First-principles data

According to DFT-PBEsol, Ge substituting for In in hexagonal MgIn2TiN4 (P-6m2, #187) (1 out of 8) has an energy of substitution of -0.63 eV.
According to MACE-MPA-0 (machine-learned potential), trigonal MgCdZnO3 (P3m1, #156) has a frequency of the lowest Γ-point optical mode (negative values denote imaginary frequencies) of 53.58 1/cm.
As measured, NaBr (Fm-3m) has a surface energy of 0.178 J/m² ((001) face, extrapolated to 0 K, cleavage or contact angle). According to DFT (r2SCAN), the (110) surface of rock-salt NaBr (Fm-3m) (8.4 Å film) has a γ_surf of 0.32 J/m2.
At the DFT-PBE level, a (11-20)-oriented surface of hexagonal MgSnN2 (magnesium tin nitride) (P-6m2, #187) (5.6 Å thick) (remark: doubtful) shows an average DOS within approximately ±0.2 eV of the Fermi level of 0.118 states/eV per atom.
According to DFT-PBEsol, the (11-20) surface of SiC2 (P-3m1) (8.7 Å film) has a mean nearest-neighbor separation of 1.606 Å, a film thickness measured between the outermost atomic centers of 7.508 Å and a smallest interatomic separation of 1.398 Å.
According to HSE06+D3(BJ), a (11-20)-oriented surface of trigonal Be2BiI (P3m1, #156) (8.2 Å thick) (remark: doubtful: the cells may differ in a second way, such as a distortion that only some of them made, so their differences needn't come from the stated change) has an EA of 3.51 eV.
At the SevenNet-l3i5 (machine-learned potential) level, rhombohedral LiAgTaNbO6 (R3, #146) shows a formation energy from the elements of -2.21 eV atom⁻¹.
At the PET-MAD-S 1.6 (machine-learned potential) level, orthorhombic InGaAlAs3 (Imm2, #44) shows a formation energy from the elements of -0.46 eV atom⁻¹.